1. reorganized amorphous HfO<sub>2</sub> surface with fluorine after HF adsorption to a coverage of 3.3 nm⁻², 1.20 nm² cell: r2SCAN+rVV10 (remark: a rebuilt layer, which a real surface needn't reach; one patch of a glass that a learned potential made) shift of the vacuum level from the unmodified surface (against the potential deep in the slab) -0.44 eV
2. Ga-Zn-O in the amorphous phase (Ga:Zn at. ratio 1:2), Zn atom (neighbours O at 1.93, 1.93, 2.02 and 2.06 Å; nearest metal Ga at 2.85 Å; 5.6 Å from the defect) at an O vacancy (charge +1; the missing O was bonded to 1 Ga and 3 Zn; nearest metals Ga at 1.6 Å, Zn at 2.3 Å, Zn at 2.4 Å, Zn at 2.5 Å and Ga at 3.5 Å): DFT-r2SCAN (remark: a learned potential made the glass; this form is never the stable one in HSE06) net s spin on the atom (in its PAW sphere) 0.002 electrons, net p spin on the atom (in its PAW sphere) 0.002 electrons, net d spin on the atom (in its PAW sphere) 0.001 electrons
3. monoclinic (P21/c) HfO2 with Be on 9.38% of the cation sites and compensating vacancies on 4.69% of the O sites, stress-free, one quasi-random Hf29Be3O61 cell: DFT-HSE06 (remark: not checked against measurements) computed band gap (counting any defect levels) 5.3 eV
4. 4H-carborundum, interstitial Si (Si<sub>i</sub>), 4H polytype, charge -2, C1 symmetry, local vibrational mode: the 2nd highest of 4 found about its light atoms, mostly of atoms other than the defect's Si: RPBE at r2SCAN's lattice (remark: further local modes may be missing; may lie within the host's longitudinal optical band) harmonic wavenumber 954 cm-1
5. intermediate in the aqueous cleavage of the Si-Ge bond of Si(OSiH3)(GeH3)2-GeH3 (a cluster model of SiGe under its native oxide) by HF, 3 further explicit waters, etchant at 1 mol/L, associative path; at this point: adduct: ωB97M-V/SMD//B3LYP-D4 Si-Ge Wiberg bond order (bond to the leaving group) 0.94, intrinsic atomic orbital charge on the central Si 0.71 e, intrinsic atomic orbital charge on the leaving Ge 0.20 e, Si-F Wiberg bond order (new bond) 0.38
6. model SiOCH: methylated a-SiO<sub>2</sub>, 2.8 Si-CH<sub>3</sub> nm⁻², 1.4 OH nm⁻², reaction O-[C4H12NSi]* + MoO2Cl2 → O-MoOCl2(O[C4H12NSi])* at a full inhibitor layer of bis(dimethylamino)dimethylsilane (bound by SiMe2(NMe2)2 + H* → SiC4H12N* + C2H7N; 0.7 per nm²), 1.45 nm² cell, gas at 10 Pa: transition-state theory on rev-vdW-DF2//r2SCAN+rVV10 (remark: not checked against measurements; from a constrained structure, not a true saddle; one patch of a glass that a learned potential made; the slab may have a lower form; with estimated vibrations) log10 of the rate constant of the reaction from the adsorbed state in s⁻¹ (400 °C) -0.3
7. ligand-exchange pathway from ZrF<sub>4</sub> + BH<sub>3</sub> to ZrHF<sub>3</sub> + BH<sub>2</sub>F in the gas phase: collision-limit rate theory on PBE0-D3(BJ)//ωB97X-D3(BJ) (remark: not checked against measurements; no saddle was found, and the real rate may be far lower) log10 of an upper bound on the rate constant in cm³ molecule⁻¹ s⁻¹ (100 °C, high-pressure limit) -17.7, log10 of an upper bound on the rate constant in cm³ molecule⁻¹ s⁻¹ (200 °C, high-pressure limit) -15.6, log10 of an upper bound on the rate constant in cm³ molecule⁻¹ s⁻¹ (300 °C, high-pressure limit) -14.3, log10 of an upper bound on the rate constant in cm³ molecule⁻¹ s⁻¹ (400 °C, high-pressure limit) -13.3
8. ligand-exchange pathway from TiCl<sub>4</sub> + SiH(CH<sub>3</sub>)<sub>3</sub> to TiHCl<sub>3</sub> + SiCl(CH<sub>3</sub>)<sub>3</sub> in the gas phase: transition-state theory with Eckart tunneling on PW6B95-D3(BJ)//ωB97X-D3(BJ) (remark: not checked against measurements) log10 of the rate constant in cm³ molecule⁻¹ s⁻¹ (100 °C, high-pressure limit) -27.4, log10 of the rate constant in cm³ molecule⁻¹ s⁻¹ (200 °C, high-pressure limit) -24.6, log10 of the rate constant in cm³ molecule⁻¹ s⁻¹ (300 °C, high-pressure limit) -22.8, log10 of the rate constant in cm³ molecule⁻¹ s⁻¹ (400 °C, high-pressure limit) -21.4